Computed values

compound, system, theory, remark, result
clean Si(001)-2×1, "band of the bend of SnH bonded to three Si (2 modes per cell) at the reacting site after the step GeH4(g) → GeH3* + H* (at the two atoms of one dimer (bare Si and bare Sn)), 2.4 nm² cell", r²SCAN+rVV10, the product may have lower forms, harmonic wavenumber of the band's lowest mode 454 cm-1; harmonic wavenumber of the band's highest mode 461 cm-1
gas-phase reaction Hf(CH3)2Cp2 + SiH(NH2)3 → HfH(CH3)2Cp + Si(NH2)3(cyclo[CHCHCHCHCH]), second reactant: a molecular model of a hydride on nitride; surface modeled: silicon nitride, transition-state theory with Eckart tunneling on PBE0-D3(BJ)//ωB97X-D3(BJ), "not checked against measurements; another of the model's groups binds in the highest saddle, which may lie too low", "log10 of the rate constant in cm³ molecule⁻¹ s⁻¹ (100 °C, high-pressure limit) -35.7; log10 of the rate constant in cm³ molecule⁻¹ s⁻¹ (200 °C, high-pressure limit) -31.7; log10 of the rate constant in cm³ molecule⁻¹ s⁻¹ (300 °C, high-pressure limit) -29.1; log10 of the rate constant in cm³ molecule⁻¹ s⁻¹ (400 °C, high-pressure limit) -27.2"
cleavage of the Si–N bond of the silicon nitride cluster model Si(NH2)3-NH2 by H3PO4 in aqueous solution, "2 further explicit waters, etchant at 1 mol/L, associative path", LC-ωPBE-D3(BJ)/SMD//B3LYP-D4, this method missed its lab check; ωB97M-V's Si-N barriers are far below those from measured etch rates, "Gibbs energy barrier at 25 °C (largest rise from the reactants or any minimum reached first) 52.5 kJ/mol; log10 of the Eyring rate per bond in s⁻¹ (25 °C, 1 mol/L of etchant) 3.6"
amorphous GaZnO_x (Ga/Zn = 2/1), "Ga atom (with a share of the trapped electrons; neighbours O at 1.89, 1.90 and 1.97 Å; nearest metal Ga at 2.43 Å; 1.75 Å from the defect) at an O vacancy holding one H (charge -1; as H on metal; the missing O was bonded to 3 Ga; nearest metals Ga at 1.2 Å, Ga at 1.8 Å, Ga at 2.8 Å, Ga at 2.9 Å and Zn at 3.5 Å)", r²SCAN ΔSCF, "not checked against measurements; a learned potential made the glass; metals trap two of the electrons; without the cell's charged background, about 0.2 eV higher per unit of positive charge", core-level Ga 2p binding-energy shift (relative to its element's mean in the defect-free film) -0.46 eV
"amorphous multicomponent oxide with In, Ga and Zn cations in a mole ratio of 1:1:4", "O atom (neighbours Zn at 1.95 Å (which has 4 O), Zn at 1.98 Å (4 O), Zn at 1.98 Å (4 O), Zn at 1.99 Å (4 O)), defect-free, quenched sample 2, rearranged to a lower form, 1 eV broadening, energy scale calibrated to ZnO's measured peak", LAK with a full core hole on r²SCAN geometries, not checked against measurements; a learned potential made the glass, peak cross-section of the O K-edge absorption (1st of 4 peaks) 1.12 Mb; peak cross-section of the O K-edge absorption (2nd of 4 peaks) 0.91 Mb; peak cross-section of the O K-edge absorption (3rd of 4 peaks) 0.39 Mb; peak cross-section of the O K-edge absorption (4th of 4 peaks) 0.48 Mb
reaction Ru(PhEt)* + O* → Ru(cyclo[C(CH2CH2)CHCHCHCHCH])* + OH* on Ru(10-15), PhEt: ethylbenzene, harmonic transition-state theory on rev-vdW-DF2, "this method missed its lab check on barriers; an adsorbate's ring lies on the surface, and has nearly left its metal", "log10 of the forward rate constant in s⁻¹ (200 °C, per site at unit coverages) -5.8; log10 of the forward rate constant in s⁻¹ (300 °C, per site at unit coverages) -2.6; log10 of the forward rate constant in s⁻¹ (400 °C, per site at unit coverages) -0.4"
Si3Ge (P-4m2) doped with selenium to 7.5×10²⁰ cm⁻³ (2.08% of the silicon sites), "ordered alloy, periodic array of neutral dopants, site beside 2 Si and 2 Ge, at the undoped r2SCAN lattice, site symmetry mm2, no spin-orbit coupling", TASK on r²SCAN geometries, "not checked against measurements; another form is close in energy, and other methods may prefer it; its carriers are neither clearly free nor bound", theoretical change in the band gap on doping (between the host-like band edges) 0.035 eV
gas-phase ion-pair formation e⁻ + PMe2(SiMe3) → PMe(SiMe3)⁺ (rearranged) + CH3⁻ + e⁻, -, r²SCAN-D4//ωB97X-D3(BJ), not checked against measurements, thermochemical threshold energy at 0 K 9.92 eV